DFT results

With ωB97M-V//ωB97X-D3(BJ), we obtain for gaseous HfF4(OMe2) (name: (dimethyl ether)tetrafluorohafnium) a O 2p share of the orbital emptied by vertical ionization of 63 %, a H 1s share of the orbital emptied by vertical ionization of 21 %, a C 2p share of the orbital emptied by vertical ionization of 10 % and a root-mean-square radius of the orbital emptied by vertical ionization of 1.5 Å. Calculations on gaseous Mn(OH)2 (name: dihydroxomanganese) with ωB97M-V//ωB97X-D3(BJ) yield a O 2p share of the orbital emptied by vertical ionization of 56 %, a Mn 3d share of the orbital emptied by vertical ionization of 30 %, a Mn 4s share of the orbital emptied by vertical ionization of 11 % and a root-mean-square radius of the orbital emptied by vertical ionization of 1.7 Å. Calculations on gaseous BiOCl (name: chlorooxobismuth) with ωB97M-V//ωB97X-D3(BJ) yield a O 2p share of the orbital emptied by vertical ionization of 84 %, a Cl 3p share of the orbital emptied by vertical ionization of 9 % and a root-mean-square radius of the orbital emptied by vertical ionization of 1.4 Å. Calculations on gaseous HfF3(OH) (name: trifluoro(hydroxo)hafnium) with ωB97M-V//ωB97X-D3(BJ) yield a O 2p share of the orbital emptied by vertical ionization of 86 %, a F 2p share of the orbital emptied by vertical ionization of 9 %, a Hf 5d share of the orbital emptied by vertical ionization of 4 % and a root-mean-square radius of the orbital emptied by vertical ionization of 1.2 Å.